Calculated properties

Ti8MnGa2 (Immm) by r2SCAN meta-GGA => calculated electronic band gap 0.00 eV
Rh4Zn3Ge (P4/mmm) by r2SCAN meta-GGA => calculated electronic band gap 0.00 eV
La2In3Ge3 (Pmmm) by r2SCAN meta-GGA => calculated electronic band gap 0.00 eV
Ba2PtSi (Amm2) by HSE06 hybrid DFT => calculated electronic band gap 0.00 eV
Pd12Au3Sb (P4/mmm) by HSE06 hybrid DFT => calculated electronic band gap 0.00 eV
CaMg3Ga2 (Immm) by r2SCAN meta-GGA => calculated electronic band gap 0.00 eV
Cs2AcF6 (P-62m) by r2SCAN meta-GGA => calculated electronic band gap 0.00 eV
RbMnPuBr6 (P-31c) by HSE06 hybrid DFT => calculated electronic band gap 3.41 eV
CrTeSe4 (P2/m) by HSE06 hybrid DFT => calculated electronic band gap 0.00 eV
C17H18O4 (Cc) by r2SCAN+rVV10 => calculated electronic band gap 2.68 eV
Tl3Bi2SbTe6 (C2/m) by r2SCAN+rVV10 => calculated electronic band gap 0.40 eV
Ce2Co5B2 (P63/mmc) by r2SCAN meta-GGA => calculated electronic band gap 0.00 eV
SrMnS2 (Cmcm) by r2SCAN meta-GGA => calculated electronic band gap 2.27 eV
C11H16O2S5 (P21) by HSE06 hybrid DFT => calculated electronic band gap 3.21 eV
AgPuO(PO4) (C2/c) by HSE06 hybrid DFT => calculated electronic band gap 2.68 eV
La3Co4P4 (Immm) by r2SCAN meta-GGA => calculated electronic band gap 0.00 eV